{"formula": "Al2WO6 (aluminum tungsten oxide)", "sg": "P42/mnm, no. 136", "xc": "DFT-r2SCAN", "ρ [g/cm³]": 6.40, "energy relative to the most stable decomposition products [meV per atom]": 13, "crystal binding energy relative to isolated atoms [eV atom⁻¹]": 6.43}
{"formula": "Fm-3m Al(100) on R-3m B(11-20)", "xc": "r²SCAN+rVV10", "remark": "this method failed a lab check: work of separation", "work of separation W_sep [J/m2]": 2.66}
{"formula": "cubic SrHg(110)/orthorhombic AlGaN2(100) [wurtzite (11-20)] junction", "xc": "r²SCAN+rVV10", "remark": "this method failed a lab check: work of separation", "work of separation W_sep [J/m2]": 1.33}
{"formula": "interface between Rh(001) and tetragonal zirconia-type HfO2(101)", "xc": "r²SCAN+rVV10", "interfacial distance [Å]": 1.63}
{"formula": "La3Ti4O12 (lanthanum titanium oxide)", "sg": "R32, no. 155", "xc": "DFT-r2SCAN", "ΔHf [eV atom⁻¹]": -3.56}
{"formula": "Cmcm TlI(010) on P-6m2 InSe(0001)", "xc": "r²SCAN+rVV10", "work of separation W_sep [J/m2]": 0.267, "shortest film–substrate distance [Å]": 3.65, "interfacial dipole shift [eV]": -0.0563}
{"formula": "Tm-Ni-Ru-Be compound TmNi2RuBe2", "sg": "Cmmm, no. 65", "case": "partner: Mg(0001)", "xc": "DFT-r2SCAN", "work of adhesion Wad on Mg(0001) (r2SCAN) [J/m2]": 2.94, "adhesion-to-cohesion ratio for contact with magnesium (0001) at the r²SCAN level": 2.41}
{"formula": "tetragonal SnO(001)/orthorhombic SrHfO3(010) junction", "xc": "r²SCAN+rVV10", "work of separation W_sep [J/m2]": 0.440, "shortest film–substrate distance [Å]": 3.18, "interfacial dipole shift [eV]": 0.0348}
{"formula": "cubic CdSe(111)A/orthorhombic CsO(010) junction", "xc": "r²SCAN+rVV10", "work of separation W_sep [J/m2]": 0.660, "shortest film–substrate distance [Å]": 2.29, "interfacial dipole shift [eV]": 1.73}
{"formula": "tetragonal GeO2(100) with a body-centered tetragonal In(101) overlayer, lattice match 2", "xc": "r²SCAN+rVV10 with HSE06 band edges", "remark": "this method failed a lab check: a barrier's change between two metals on one substrate", "n-type Schottky barrier height [eV]": -0.324, "p-type Schottky barrier height [eV]": 4.07}
{"formula": "cubic KCl(100) deposited on half-Heusler YNiSb(110), lattice match 3", "xc": "r²SCAN+rVV10 with HSE06 band edges", "valence-band offset (KCl minus YNiSb) [eV]": -4.71, "conduction-band offset (KCl minus YNiSb) [eV]": 1.48}
{"formula": "cubic BeS(110)/tetragonal AlInP2(100) [zincblende (110)] junction", "xc": "r²SCAN+rVV10", "work of separation W_sep [J/m2]": 0.334, "shortest film–substrate distance [Å]": 2.16, "interfacial dipole shift [eV]": -0.390}
{"formula": "hexagonal Zn(0001)/trigonal SrSb2O6(11-20) junction", "xc": "r²SCAN+rVV10", "remark": "this method failed a lab check: work of separation", "work of separation W_sep [J/m2]": 1.33}
{"formula": "R-3c Ga2O3(0001) on R-3c Al2O3(0001)", "xc": "r²SCAN+rVV10 with HSE06 band edges", "valence-band offset (Ga2O3 minus Al2O3) [eV]": -0.00235, "conduction-band offset (Ga2O3 minus Al2O3) [eV]": -3.56, "measured": "the interface of Al2O3 with Ga2O3: valence band offset 0.7 eV (Ga2O3's edge is the higher, Al2O3 by ALD, XPS Kraut method); the interface of Ga2O3 with Al2O3: conduction band offset 1.5 eV (Al2O3's edge is the higher, film, Al2O3 by plasma-enhanced ALD)"}
{"formula": "τ-Co20Al3B6", "xc": "DFT-r2SCAN", "V/N [Å3/atom]": 9.7}
{"formula": "Fm-3m CeO2(111) on F-43m AlP(111)A, fit 2", "xc": "r²SCAN+rVV10", "work of separation W_sep [J/m2]": 2.12, "shortest film–substrate distance [Å]": 1.79, "interfacial dipole shift [eV]": -0.384}
{"formula": "Sb(0001)/single-layer PdSe2 contact", "xc": "r²SCAN+rVV10", "unrelaxed W_sep [J/m2]": 0.308, "interlayer distance [Å]": 2.98, "work function Φ of the contact [eV]": 4.42, "vacuum-level shift ΔE_vac upon sheet adsorption [eV]": 0.151}
{"formula": "monoclinic YTaO4(001)/cubic AlP(110) junction", "xc": "r²SCAN+rVV10", "work of separation W_sep [J/m2]": 1.29, "shortest film–substrate distance [Å]": 1.83, "interfacial dipole shift [eV]": -1.28}
{"formula": "orthorhombic NiGe(101)/rhombohedral CdCl2(0001) junction", "xc": "r²SCAN+rVV10", "shortest film–substrate distance [Å]": 3.44, "interfacial dipole shift [eV]": 0.147}
{"formula": "LaCoSi", "sg": "P4/nmm", "xc": "DFT-r2SCAN", "V/N [Å3/atom]": 20.2}
{"formula": "interface between Zr(0001) and LiF(110)", "xc": "r²SCAN+rVV10", "remark": "this method failed a lab check: a work of adhesion's change between two substrates", "work of separation W_sep [J/m2]": 0.810, "interfacial work of adhesion (bounded above by 2γ of the metal) [J/m2]": 0.807, "Young's contact angle [deg]": 126}
{"formula": "TiO2(112) (I41/amd) deposited on mullite-type Bi2Al4O9(010)", "xc": "r²SCAN+rVV10 with HSE06 band edges", "valence-band offset (TiO2 minus Bi2Al4O9) [eV]": -1.37, "conduction-band offset (TiO2 minus Bi2Al4O9) [eV]": -1.64}
{"formula": "rhombohedral AlF3(01-12)/wolframite InNbO4(010) junction", "xc": "r²SCAN+rVV10", "work of separation W_sep [J/m2]": 1.01, "shortest film–substrate distance [Å]": 1.90, "interfacial dipole shift [eV]": 2.72}
{"formula": "Tl on Ge(110)", "xc": "DFT-r2SCAN", "interfacial energy [J/m2]": 0.724}